Computed values

According to DFT-r2SCAN, FeV2Te4 (C2/m) has a formation energy of -0.40 eV/atom.
At the DFT-r2SCAN level, MgTa2Ru3 (P4/mmm) shows a formation energy of -0.48 eV/atom.
According to DFT-r2SCAN, Zr6C2O3N (C2/m) has a formation energy of -2.08 eV/atom.
At the DFT-r2SCAN level, La4MnSn8 (Pmm2) shows a formation energy of -0.67 eV/atom.
At the DFT-r2SCAN level, CsBrF2 (R-3m) shows a formation energy of -1.89 eV/atom.
According to r2SCAN+rVV10, Cs3La2DyS6 (C2/m) has a formation energy of -2.18 eV/atom.
At the r2SCAN+rVV10 level, In5S4 (Pa-3) shows a formation energy of -0.53 eV/atom.
According to DFT-r2SCAN, ZrTaAg (P4/nmm) has a formation energy of -0.05 eV/atom.
According to DFT-r2SCAN, AgAu5Al2 (Immm) has a formation energy of -0.17 eV/atom.
According to r2SCAN+rVV10, FrAs4O6At (P6/mmm) has a formation energy of -1.38 eV/atom.
At the DFT-r2SCAN level, TiNbRhIr (I-4m2) shows a formation energy of -0.66 eV/atom.
At the r2SCAN+rVV10 level, LiGaPaBr6 (P-31c) shows a formation energy of -1.43 eV/atom.
According to DFT-r2SCAN, CoNi9Pt2 (P4/mmm) has a formation energy of -0.06 eV/atom.
At the DFT-r2SCAN level, TaWB2 (Amm2) shows a formation energy of -0.64 eV/atom.
According to DFT-r2SCAN, MgRhPt6 (P4/mmm) has a formation energy of -0.31 eV/atom.
At the r2SCAN+rVV10 level, C18H16Ge (C2/c) shows a formation energy of 0.10 eV/atom.
According to DFT-r2SCAN, Mg3IrGa3 (C2/m) has a formation energy of -0.31 eV/atom.
At the DFT-r2SCAN level, K2TlGaO4 (I-4) shows a formation energy of -1.56 eV/atom.
At the DFT-r2SCAN level, MnRu4Al5 (P4/mmm) shows a formation energy of -0.66 eV/atom.
At the DFT-r2SCAN level, Zr12TaIn3 (P4/mmm) shows a formation energy of -0.17 eV/atom.
At the DFT-r2SCAN level, Sr2Pd3Ag (R-3m) shows a formation energy of -0.57 eV/atom.
According to r2SCAN+rVV10, Pa3TeI7 (P3m1) has a formation energy of -1.04 eV/atom.
At the DFT-r2SCAN level, Sc4PTeSe2 (P2/m) shows a formation energy of -1.68 eV/atom.
At the DFT-r2SCAN level, Ca2Zn(BO3)2 (C2/m) shows a formation energy of -2.76 eV/atom.
According to r2SCAN+rVV10, ordered Zr0.5Ti0.5S2 (P-3m1) has a formation energy of -1.62 eV/atom.
At the DFT-r2SCAN level, ZrMn6Sn6 (P6/mmm) shows a formation energy of -0.14 eV/atom.
According to DFT-r2SCAN, Y2AgGe (Amm2) has a formation energy of -0.66 eV/atom.
At the DFT-r2SCAN level, CaNi3Ge2 (P6_3/mmc) shows a formation energy of -0.48 eV/atom.
At the DFT-r2SCAN level, Ca4GaSnN2 (Amm2) shows a formation energy of -0.83 eV/atom.
At the r2SCAN+U level, La3Cu2AmO8 (P4mm) shows a formation energy of -2.87 eV/atom.
According to DFT-r2SCAN, Ca2EuSbO6 (Pc) has a formation energy of -2.75 eV/atom.
According to r2SCAN+U, BiCu3Mn4O12 (Im-3) has a formation energy of -1.51 eV/atom.